Simulation summary

Task: estimate the HSE06 on r²SCAN geometries result for a Zn atom (bonded to 4 O; 3.76 Å from the defect) at interstitial H (charge +1; as a hydroxyl; nearest metals Ga at 2.4 Å, In at 2.7 Å, Ga at 2.8 Å, In at 2.8 Å and In at 2.8 Å) in amorphous In-Ga-Zn oxide (In:Ga:Zn = 4:2:3) (remark: such values missed their lab check; a learned potential made the glass).
Answer: ⁶⁷Zn C_Q -22.9 MHz

Task: estimate the DFT-r2SCAN result for a Zn atom (bonded to 4 O; 3.47 Å from the defect) at an O vacancy holding two H (charge 0; as two H on metals; the missing O was bonded to 2 In, 1 Ga and 1 Zn; nearest metals Zn at 2.0 Å, Ga at 2.4 Å, In at 2.5 Å, In at 2.5 Å and Ga at 3.3 Å) in low-density a-InGaZnO4 (ρ = 4.75 g/cm³) (remark: such values missed their lab check; a learned potential made the glass).
Answer: ⁶⁷Zn C_Q -18.0 MHz and asymmetry ηQ of the quadrupole coupling tensor 0.86

Task: estimate the DFT-r2SCAN result for a Zn atom (bonded to 4 O; 3.21 Å from the defect) at interstitial H (charge -1; as H on metal; nearest metals In at 1.9 Å, In at 2.0 Å, Zn at 3.1 Å, Zn at 3.2 Å and In at 3.3 Å) in a-InGaZnO (In:Ga:Zn = 2:1:2) (remark: such values missed their lab check; a learned potential made the glass; the structure isn't a minimum in HSE06; usually not the lowest form at this charge).
Answer: ⁶⁷Zn C_Q 26.7 MHz and asymmetry ηQ of the quadrupole coupling tensor 0.47

Q: What does LAK on r²SCAN geometries give for a Zn atom (bonded to 4 O at 1.89 to 2.12 Å) in a-InGaZnO (In:Ga:Zn = 5:1:6) (defect-free, melt-quenched sample 3) (remark: such values missed their lab check; a learned potential made the glass)?
A: The ⁶⁷Zn C_Q is 28.0 MHz.

Task: estimate the LAK on r²SCAN geometries result for a Zn atom (bonded to 5 O at 1.94 to 2.49 Å) in a-InGaZnO (In:Ga:Zn = 3:1:2) (defect-free, melt-quenched sample 6) (remark: such values missed their lab check; a learned potential made the glass).
Answer: ⁶⁷Zn C_Q -14.4 MHz

Q: What does HSE06 on r²SCAN geometries give for a Zn atom (bonded to 5 O at 1.96 to 2.12 Å) in amorphous Ga-Zn oxide (Ga:Zn = 5:1) (defect-free, quenched sample 1) (remark: such values missed their lab check; a learned potential made the glass)?
A: The ⁶⁷Zn C_Q is 27.7 MHz.

Task: estimate the HSE06 on r²SCAN geometries result for a Zn atom (bonded to 4 O at 1.91 to 2.02 Å) in a-InGaZnO (In:Ga:Zn = 1:1:2) (defect-free, melt-quenched sample 5) (remark: such values missed their lab check; a learned potential made the glass).
Answer: ⁶⁷Zn C_Q 17.4 MHz

Task: estimate the LAK on r²SCAN geometries result for a Zn atom (bonded to 4 O at 1.95 to 2.26 Å) in a-InGaZnO (In:Ga:Zn = 2:1:1) (defect-free, melt-quenched sample 3) (remark: such values missed their lab check; a learned potential made the glass).
Answer: ⁶⁷Zn C_Q 23.2 MHz

Task: estimate the DFT-r2SCAN result for a Zn atom (bonded to 4 O; to 5 O without the defect; 2.45 Å from the defect) at an O vacancy holding one H (charge -1; as H on metal; the missing O was bonded to 1 In and 3 Zn; nearest metals Zn at 1.8 Å, Zn at 2.1 Å, In at 2.2 Å, Zn at 2.4 Å and Zn at 3.3 Å) in amorphous In-Zn oxide (In:Zn = 1:1) (remark: such values missed their lab check; a learned potential made the glass; it may ionize in a larger cell; metals trap two of the electrons, and in HSE06 such forms are almost never as stable as charge +1).
Answer: ⁶⁷Zn C_Q 24.4 MHz and asymmetry ηQ of the quadrupole coupling tensor 0.41

Task: estimate the HSE06 on r²SCAN geometries result for a Zn atom (bonded to 5 O; 3.91 Å from the defect) at an O vacancy holding one H (charge +1; as H on metal; the missing O was bonded to 2 In and 2 Zn; nearest metals Zn at 1.7 Å, In at 2.5 Å, In at 2.7 Å, Zn at 2.8 Å and Ga at 3.1 Å) in a-InGaZnO (In:Ga:Zn = 5:1:3) (remark: such values missed their lab check; a learned potential made the glass; includes a lasting rearrangement of the glass).
Answer: ⁶⁷Zn C_Q -17.1 MHz

Q: What does LAK on r²SCAN geometries give for a Zn atom (bonded to 4 O; to 5 O without the defect; 3.48 Å from the defect) at an O vacancy (charge +2; the missing O was bonded to 2 In and 2 Zn; nearest metals In at 1.6 Å, Zn at 2.8 Å, In at 2.8 Å, Zn at 3.2 Å and Zn at 3.2 Å) in amorphous In-Zn-O with In:Zn = 1:3 (remark: such values missed their lab check; a learned potential made the glass; includes a lasting rearrangement of the glass)?
A: The ⁶⁷Zn C_Q is -15.1 MHz.

Task: estimate the HSE06 on r²SCAN geometries result for a Zn atom (bonded to 4 O; 3.86 Å from the defect) at an O vacancy holding one H (charge +1; as H on metal; the missing O was bonded to 4 Zn; nearest metals Zn at 2.0 Å, Zn at 2.0 Å, Zn at 2.0 Å, Zn at 3.0 Å and Zn at 3.4 Å) in a-InGaZnO (In:Ga:Zn = 1:1:4) (remark: such values missed their lab check; a learned potential made the glass; the sign means little, as η is near 1).
Answer: ⁶⁷Zn C_Q -17.4 MHz

Task: estimate the LAK on r²SCAN geometries result for a Zn atom (bonded to 5 O; 2.94 Å from the defect) at an O vacancy (charge +2; the missing O was bonded to 2 In, 1 Ga and 1 Zn; nearest metals In at 2.4 Å, In at 2.5 Å, Zn at 2.6 Å, Ga at 2.8 Å and Zn at 2.9 Å) in a-InGaZnO (In:Ga:Zn = 2:1:3) (remark: such values missed their lab check; a learned potential made the glass).
Answer: ⁶⁷Zn C_Q 12.7 MHz

Task: estimate the LAK on r²SCAN geometries result for a Zn atom (bonded to 3 O at 1.86 to 2.01 Å) in a-InGaZnO (In:Ga:Zn = 1:3:6) (defect-free, melt-quenched sample 1) (remark: such values missed their lab check; a learned potential made the glass).
Answer: ⁶⁷Zn C_Q 46.0 MHz

Q: What does LAK on r²SCAN geometries give for a Zn atom (bonded to 3 O; to 4 O without the defect; 1.92 Å from the defect) at an O vacancy (charge 0; the missing O was bonded to 4 Zn; nearest metals Zn at 1.4 Å, Zn at 1.9 Å, Zn at 1.9 Å, Ga at 3.3 Å and Zn at 3.5 Å) in amorphous Ga-Zn-O with Ga:Zn = 1:5 (remark: such values missed their lab check; a learned potential made the glass)?
A: The ⁶⁷Zn C_Q is 9.7 MHz.

Q: What does DFT-r2SCAN give for a Zn atom (with a share of the trapped electrons; neighbours O at 1.89, 1.92 and 2.05 Å; nearest metal Zn at 2.77 Å; 2.34 Å from the defect) at interstitial H (charge -1; as a hydroxyl; nearest metals Zn at 2.3 Å, Zn at 2.3 Å, In at 2.5 Å, Zn at 2.6 Å and Zn at 2.6 Å) in amorphous In-Zn oxide (In:Zn = 1:5) (remark: such values missed their lab check; a learned potential made the glass; it may ionize in a larger cell; metals trap two of the electrons, and in HSE06 such forms are almost never as stable as charge +1; includes a lasting rearrangement of the glass)?
A: The ⁶⁷Zn C_Q is -27.4 MHz and the asymmetry ηQ of the quadrupole coupling tensor is 0.54.

Task: estimate the r²SCAN with semicore states result for a Zn atom (bonded to 5 O at 1.97 to 2.43 Å) in amorphous Ga-Zn-O with Ga:Zn = 1:1 (defect-free, melt-quenched sample 1) (remark: such values missed their lab check; a learned potential made the glass).
Answer: ⁶⁷Zn C_Q -8.7 MHz

Q: What does LAK on r²SCAN geometries give for a Zn atom (neighbours O at 1.87, 1.91, 2.08 and 2.10 Å; nearest metal Ga at 2.68 Å; 2.24 Å from the defect) at interstitial H (charge +1; as a hydroxyl; nearest metals Zn at 2.2 Å, Zn at 2.4 Å, Zn at 2.5 Å, Ga at 2.7 Å and Zn at 2.9 Å) in amorphous Ga-Zn oxide (Ga:Zn = 2:1) (remark: such values missed their lab check; a learned potential made the glass)?
A: The ⁶⁷Zn C_Q is -35.0 MHz and the asymmetry ηQ of the quadrupole coupling tensor is 0.61.